{"formula": "α-quartz SiO2(0001) with 9.7 geminal silanols per nm²", "case": "etch step (*O)2Si(OH)2 + HCl(g) + H2O(g) → (*O)2SiCl(OH) + H2O(g) + H2O(g) (HCl replacing OH, with H2O as the proton's relay), 1.44 nm² cell", "xc": "ωB97M-V//r2SCAN+rVV10 with a CCSD(T) cluster correction", "remark": "r2SCAN+rVV10 missed its lab check on barriers; a higher saddle may lie on the way; the saddle covers only a later part of the step", "forward activation barrier starting from the adsorbed reactant [eV]": 1.03, "E_TS relative to the separated reactants [eV]": 0.44, "maximum energy climb along the path through desorption, from any state to a later one [eV]": 1.11}
{"formula": "Ge(110), with one F on each top Ge atom", "case": "etch step (*Ge)(*GeF)GeF2 + HF(g) → (*Ge)GeF3 + *GeHF (HF breaking the Ge-Ge chain bond; once the site has reacted with 1 F2), 1.36 nm² cell", "xc": "rev-vdW-DF2//r2SCAN+rVV10", "remark": "r2SCAN+rVV10 missed its lab check on barriers", "E(TS) − E(adsorbed reactants) [eV]": 1.13, "E_TS (relative to separated reactants) [eV]": 0.75, "E_a (reverse) [eV]": 1.02}